When ordered MgAl0.5Ga1.5O4 (R-3m, #166) (+4.5% shear, axes [11-20] and [1-100]) is calculated with AM05, the energy difference ΔE with respect to the unstrained lattice is 6.126 meV per atom and the shear stress τ is 4.248 GPa. We ran optPBE-vdW on ordered In0.8Ga0.2As0.2Sb0.8 (Imm2, #44) (-1.2% isotropic strain within the (001) plane) and found that its energy difference ΔE with respect to the unstrained lattice is 1.816 meV per atom and its mean in-plane stress σ∥ (positive = tensile) is -0.707 GPa. When LaIn2BiTe4 (P2/m, #10) (+1.2% isotropic strain within the (001) plane) is calculated with DFT (LDA), the energy difference ΔE with respect to the unstrained lattice is 1.258 meV per atom and the mean in-plane stress σ∥ (positive = tensile) is 0.517 GPa. We ran WC on SnSi2Ge3 (I-4m2, #119) (uniaxial strain ε = +1% along [001]) and found that its energy difference ΔE with respect to the unstrained lattice is 0.623 meV per atom and its uniaxial stress (tension positive) is 0.899 GPa. We ran PET-OMat-S (machine-learned potential) on isoferroplatinum (FePt3) (ε_biax = +1.6% in the (001) plane, all other strains zero) (remark: not the ground state) and found that its energy difference ΔE with respect to the unstrained lattice is 10.50 meV per atom and its mean in-plane stress σ∥ (positive = tensile) is 6.946 GPa. We ran GFN1-xTB (tight binding) on AlB3P4 (Cm) (+1.6% biaxial strain in the (010) plane, other dimensions held) and found that its energy difference ΔE with respect to the unstrained lattice is 6.986 meV per atom and its mean in-plane stress σ∥ (positive = tensile) is 4.729 GPa. We ran rVV10 on CuC2N3 (Cmcm, #63) (+2% isotropic strain within the (001) plane) and found that its energy difference ΔE with respect to the unstrained lattice is 0.919 meV per atom and its mean in-plane stress σ∥ (positive = tensile) is 0.508 GPa. When rhombohedral GeTe (+3.6% shear, axes [11-20] and [1-100]) is calculated with AM05, the energy difference ΔE with respect to the unstrained lattice is 4.431 meV per atom and the shear stress τ is 1.479 GPa. When ordered Mg0.5Cd0.5SiAs2 (I-4, #82) (uniaxial strain ε = -1.2% along [110]) is calculated with DFT (r2SCAN), the energy difference ΔE with respect to the unstrained lattice is 0.894 meV per atom and the uniaxial stress (tension positive) is -1.015 GPa. We ran DFT-PBEsol on cubic BN (uniaxial strain ε = +1.2% along [111]) and found that its energy difference ΔE with respect to the unstrained lattice is 2.475 meV per atom and its uniaxial stress (tension positive) is 11.35 GPa. When ordered CaCuAs0.5Sb0.5 (P-6m2, #187) (ε_biax = +2.4% in the (10-10) plane, all other strains zero) is calculated with MACE-MPA-0 (machine-learned potential), the energy difference ΔE with respect to the unstrained lattice is 9.481 meV per atom and the mean in-plane stress σ∥ (positive = tensile) is 2.696 GPa. When ordered Ga0.25Al0.75P0.5Sb0.5 (R3m, #160) (+2.4% shear, axes [11-20] and [1-100]) is calculated with GAM, the energy difference ΔE with respect to the unstrained lattice is 1.526 meV per atom and the shear stress τ is 0.843 GPa. We ran PET-OMat-S (machine-learned potential) on CoAlGe (P4/nmm, #129) (+1% isotropic strain within the (110) plane) and found that its energy difference ΔE with respect to the unstrained lattice is 2.291 meV per atom and its mean in-plane stress σ∥ (positive = tensile) is 2.475 GPa. We ran PET-MAD-S 1.6 (machine-learned potential) on BaTa2As2O11 (R-3m, #166) (-2.4% isotropic strain within the (11-20) plane) and found that its energy difference ΔE with respect to the unstrained lattice is 8.626 meV per atom and its mean in-plane stress σ∥ (positive = tensile) is -3.804 GPa. We ran PET-MAD-S 1.6 (machine-learned potential) on zircon-type LuVO4 (I41/amd) (+2.4% uniaxial strain along [001], other dimensions held) and found that its energy difference ΔE with respect to the unstrained lattice is 6.471 meV per atom and its uniaxial stress (tension positive) is 6.558 GPa. We ran DFT (r2SCAN) on K4InI3Br2 (C2/m, #12) (uniaxial strain ε = +2% along [010]) and found that its energy difference ΔE with respect to the unstrained lattice is 1.542 meV per atom and its uniaxial stress (tension positive) is 0.576 GPa. We ran DFT-PBEsol on NbIrSn (F-43m) (+1.6% biaxial strain in the (001) plane) and found that its energy difference ΔE with respect to the unstrained lattice is 8.008 meV per atom and its mean in-plane stress σ∥ (positive = tensile) is 4.359 GPa. When ordered Ga0.75Al0.25Sb (Amm2, #38) (uniaxial strain ε = +2.4% along [001]) is calculated with DFT (r2SCAN), the energy difference ΔE with respect to the unstrained lattice is 3.348 meV per atom and the uniaxial stress (tension positive) is 1.571 GPa. We ran rVV10 on Ga2SeS (P3m1) (+1% uniaxial strain along [1-100]) and found that its energy difference ΔE with respect to the unstrained lattice is 0.629 meV per atom and its uniaxial stress (tension positive) is 0.844 GPa. We ran rigid-ion Morse (force field) on rutile GeO2 (P42/mnm, #136) (ε_biax = -2.25% in the (110) plane, all other strains zero) and found that its energy difference ΔE with respect to the unstrained lattice is 23.11 meV per atom and its mean in-plane stress σ∥ (positive = tensile) is -18.53 GPa. We ran r²SCAN+D3(BJ) on TiZr2S2Se4 (C2/m, #12) (+2.25% isotropic strain within the (010) plane) and found that its energy difference ΔE with respect to the unstrained lattice is 6.156 meV per atom and its mean in-plane stress σ∥ (positive = tensile) is 1.783 GPa. When SO3 (P21/c) (+2.25% biaxial strain in the (001) plane, other dimensions held) is calculated with r²SCAN+rVV10, the energy difference ΔE with respect to the unstrained lattice is 2.146 meV per atom and the mean in-plane stress σ∥ (positive = tensile) is 1.100 GPa. When ordered CuIn0.5Ga0.5S2 (I-4, #82) (+5.4% shear, axes [001] and [110]) is calculated with WC, the energy difference ΔE with respect to the unstrained lattice is 7.421 meV per atom and the shear stress τ is 2.208 GPa. When tetragonal SrTiO3 (I4/mcm) (+1.2% shear strain between [110] and [001]) is calculated with DFT (r2SCAN), the energy difference ΔE with respect to the unstrained lattice is 0.547 meV per atom and the shear stress τ is 1.298 GPa.